Simulation summary

compound; space group; system; functional; result
SrCoRuGe2; I-4m2; Pt-on-Co substitution, 1 out of 5; HSE06; average DOS within approximately ±0.4 eV of the Fermi level 0.304 states/eV per atom
ordered BaW0.5Mo0.5O4; I-4; N-on-O substitution (next to 1 W), 1 out of 16; TASK; "net spin magnetization integrated over the cell 0.996 μ_B; largest atomic spin magnetic moment 0.603 μ_B"
ordered In0.8Al0.2P; I-4m2; (100) face, 8.2 Å thick; HSEsol; electron affinity χ 3.84 eV
Mo2RuNi; I4/mmm; -; PBEsol; bulk modulus K 286 GPa